a single W adatom on V(110); GGA-PBEsol; distance to the nearest V atom (at its lowest site) 2.29 Å; height above the clean surface's outermost atom (at its lowest site) 1.59 Å; Bader charge (at its lowest site) -0.58 e; magnitude of its Hirshfeld spin moment (at its lowest site) 0.00 μB
bare Si(100), with buckled dimers (p(2×2)), band of the Si-N stretch of N bonded to two C and Si (mixed with the symmetric N-C stretch of CH3 bonded to N; one mode per cell) at the reacting site after the step HfCp(NMe2)3 → Hf(C5H5)(NMe2)2* + NMe2*, 1.2 nm² cell; rev-vdW-DF2 (remark: the product may have lower forms); harmonic wavenumber 632 cm-1
Ni [Fm-3m], vacancy-mediated Cr diffusion on the Ni sublattice, path: the lowest for long-range travel; RPBE (remark: a rival form or path lies close; this method missed its lab check); migration barrier at a hydrostatic volume change of -1.5% 1.040 eV; migration barrier at a hydrostatic volume change of +1.5% 0.977 eV; migration barrier at -2% biaxial strain in the (111) plane in the most favourable orientation 1.048 eV; migration barrier at +2% biaxial strain in the (111) plane in the most favourable orientation 0.947 eV; migration barrier at -1% strain under uniaxial stress along [100] in the most favourable orientation 0.976 eV; migration barrier at +1% strain under uniaxial stress along [100] in the most favourable orientation 0.938 eV
monoclinic HfO2(001) on amorphous SiO2, Si atom (bonded to 4 O at 1.57 to 1.75 Å; 2.6 Å from the defect's centre; 1.1 Å into the amorphous SiO2 from the interface) at an O vacancy (charge +2; 1.9 Å into the amorphous SiO2 from the interface) in a stack; HSE06 hybrid DFT (remark: one small model of the interface; includes a wider rearrangement of the stack); intrinsic-atomic-orbital (IAO) charge of Si (ground state) 1.80 e
substitutional silicon (Si_Hf) near the interface in an amorphous HfO2-on-InGaZn4O7 stack, both layers amorphous, site in the amorphous HfO2 film, 2.5 Å off interface 1, CN = 7 (O); HSE06 hybrid DFT (remark: one site in one model; a metastable level; includes a wider rearrangement of the stack; involves a charge at which the stack's own anions bond to each other; not converged with the cell's size; this method missed its lab check; includes rebonding); mass-weighted displacement ΔQ between the charge states (+2/+1) 10.0 amu^½ Å
4H-SiC, Ta interstitial defect, 4H host, defect charge +3; HSE06 hybrid DFT (remark: from a small supercell, whose images affect the defect strongly); on-site force constant of Ta (softest direction) 36.2 eV/Å²; on-site force constant of Ta (intermediate direction) 40.4 eV/Å²; on-site force constant of Ta (stiffest direction) 43.9 eV/Å²
CdS:Al (wurtzite, P63mc) with Al_Cd on 6.25% of the Cd sublattice, 1.2×10²¹ cm⁻³, neutral dopants in a periodic supercell, lattice constants fixed at the undoped r2SCAN+rVV10 values, without SOC; TASK on r2SCAN geometries (remark: not checked against measurements); shift of the valence band edge on doping (aligned at the host's cores) -0.064 eV; spectral weight kept by the valence band edge 80 %; share of the valence band edge on Al 0.1 %; shift of the conduction band edge on doping (aligned at the host's cores) -0.196 eV; spectral weight kept by the conduction band edge 96 %; share of the conduction band edge on Al 2.8 %
Σ3 (111)[1-10] symmetric tilt grain boundary of CsCl-structured NiAl with substitutional Mg on Ni sites, 1.76 solutes per nm² of boundary; PBEsol + Landauer transport (remark: the same calculation in r2SCAN missed its lab check on pure metals' clean boundaries; may not be converged); specific resistance added to the clean boundary's 0.060 fΩ m²; specific resistance 0.739 fΩ m²; mean electron reflection probability 44.5 %; Landauer conductance per area 0.6020 ×10¹⁵ S/m²
otherwise H-passivated C(110) diamond surface, reaction PH3(g) → PH2* + H* (dissociative adsorption) at two bonded surface atoms (bare C and bare C), 1.07 nm² supercell; transition-state theory on rev-vdW-DF2//r2SCAN+rVV10 (remark: r2SCAN+rVV10 missed its lab check on barriers); log10 of the rate of crossing the barrier in s⁻¹ (from the gas at 1 Torr, per free site, 700 °C) 3.5; log10 of the rate of crossing the barrier in s⁻¹ (from the gas at 1 Torr, per free site, 900 °C) 3.7; log10 of the rate of crossing the barrier in s⁻¹ (from the gas at 1 Torr, per free site, 1100 °C) 3.8
LaCl3 surface with (10-10) orientation, reaction La(OCH3)2* + Cl* → La vacancy + LaCl(OCH3)2(g) at a top La atom (originally bonded to 8 Cl), 1.96 nm² supercell; ωB97M-V//r2SCAN+rVV10 (remark: not checked against measurements); desorption energy of the etch product 5.49 eV
HfO2 [Pca21], Ta dopant on a Hf site neighboring a Mg dopant on a Hf site, charge -2, spin 1/2, about C1 symmetry, nucleus: O with 2 Hf at 2.04 to 2.11 Å and 1 Ta at 2.13 Å, 2.13 Å from the atom with the most spin; r2SCAN on HSE06 geometries (remark: the electron may be partly the host's own); quadrupole coupling eQVzz/h of ¹⁷O 2.20 MHz; net spin on the atom (in its Voronoi cell) 0.042 electrons
unsupported (110) slab of rutile TiO2 (space group P42/mnm) containing 6 cation layers, (2×1) slab cell, clean, 2 N-for-O substitution and 1 V_O per 38 Å² surface unit cell, dopants in the subsurface cation layer (second from the surface); PBEsol on r2SCAN+rVV10 geometries (remark: not checked against measurements); solution energy (taking up NH3 and giving off H2O) 2.627 eV per N; change on doping in the vacuum-level step (face near the dopants minus far face) -0.87 eV